Crystal	Symmetry	Functional	Result
K4PaNp3S8	R-3m	r²SCAN+rVV10	average Bader charge of K 0.80 e; average Bader charge of Pa 2.13 e; average Bader charge of Np 1.81 e; average Bader charge of S -1.34 e
Mg14SnSi	P-6m2	r2SCAN	average Bader charge of Mg 1.01 e; average Bader charge of Sn -3.11 e; average Bader charge of Si -3.00 e
orthorhombic calcium magnesium tungsten nitride Ca₂MgWN₄	Pmn2₁	r2SCAN	average Bader charge of Ca 1.49 e; average Bader charge of Mg 1.70 e; average Bader charge of W 2.41 e; average Bader charge of N -1.77 e
orthorhombic Ba₂AuZn₃ intermetallic	Fmmm	r2SCAN	average Bader charge of Ba 1.21 e; average Bader charge of Au -1.17 e; average Bader charge of Zn -0.42 e
hexagonal SmPd₂Al₃ intermetallic	P6/mmm	r2SCAN	average Bader charge of Sm 1.56 e; average Bader charge of Pd -2.24 e; average Bader charge of Al 0.97 e
orthorhombic TmNaGeO₄	Pnma	r2SCAN	average Bader charge of Na 0.88 e; average Bader charge of Tm 2.26 e; average Bader charge of Ge 2.41 e; average Bader charge of O -1.39 e
V6C2N	P-31m	r2SCAN	average Bader charge of V 0.94 e; average Bader charge of C -1.90 e; average Bader charge of N -1.83 e
orthorhombic InSr₂GeS₅	Cmc2₁	r2SCAN	average Bader charge of Sr 1.57 e; average Bader charge of In 1.37 e; average Bader charge of Ge 1.13 e; average Bader charge of S -1.13 e